First-principles data

formula & symmetry & case & theory & remark & formation energy E$_f$ [eV] \\
\hline
spinel cobalt rhodite & - & neutral oxygen vacancy (VO), O-rich & r²SCAN+U & - & 3.53 \\
chalcopyrite ZnSnAs2 & I-42d & neutral Sn vacancy, Sn-rich & r²SCAN+rVV10 & ends as As on Sn's site beside a vacancy of As & 2.16 \\
PdBaS$_2$ & Cmcm & neutral sulfur vacancy (VS), S-rich & r²SCAN+rVV10 & - & 2.24 \\
neodymium oxyselenide (Nd$_2$O$_2$Se) & P$\bar{3}$m1 & neutral selenium vacancy (VSe), Se-rich & r2SCAN & - & 4.85 \\